DFT results

formula & symmetry & functional & result \\
\hline
RbSrSb & P4/nmm & PBEsol & G$_{VRH}$ 7.20 GPa; Young's modulus (Voigt–Reuss–Hill average) 18.84 GPa; single-crystal elastic constant C11 30.99 GPa; single-crystal elastic constant C12 3.64 GPa; single-crystal elastic constant C13 12.78 GPa \\
Cd4ZnO5 & R3m & MACE-MPA-0 (machine-learned potential) & G$_{VRH}$ 18.92 GPa; Young's modulus (Voigt–Reuss–Hill average) 53.18 GPa; single-crystal elastic constant C11 120.3 GPa; single-crystal elastic constant C12 72.12 GPa; single-crystal elastic constant C13 75.52 GPa; single-crystal elastic constant C33 162.2 GPa \\